Calculated properties

compound	space group	case	method	remark	result
In2N5Sc2Y	C2/m	neutral N vacancy (next to 3 In, 1 Sc and 2 Y), 30-atom simulation cell	r2SCAN	-	calculated largest gap near EF 0.915 eV; calculated occupied-unoccupied gap 0.000 eV
AsGaInSb	P3m1	(11-20)-oriented surface, 8.7 Å thick	SevenNet-l3i5 (machine-learned potential)	-	surface energy γ 0.40 J/m²
B2 NiMn	Pm-3m	(110) surface, 12.2 Å film	PBE	-	magnetic moment 2.16 μB/atom
CsPbBrCl2	P4/mmm	-	PET-OMAD-S (machine-learned potential)	-	mean atomic volume 37.1 Å3/atom
lutetium sesquiselenide	Immm	(010)-oriented surface, 8.3 Å thick	r2SCAN	-	surface energy γ 0.48 J/m²
niobium diarsenide	C2/m	(100)-oriented surface, 12.1 Å thick	PBEsol	-	WF 4.68 eV
CHfN3Zr3	P3m1	F atom occupying a C lattice site, sublattice concentration 1/4	r2SCAN	-	lattice parameter along the a axis 3.198 Å; unit-cell parameter c 11.03 Å; average distance from the impurity site to the 6 nearest atoms 2.417 Å; volumetric strain based on volume per atom 0.182 %
ordered SnS1.5Te0.5	Ima2	neutral interstitial O atom, 24-atom simulation cell	r2SCAN	doubtful: the average over energy may be far from the value at the Fermi level itself, and can even change the other way	average DOS within approximately ±0.4 eV of the Fermi level 0.081 states/eV per atom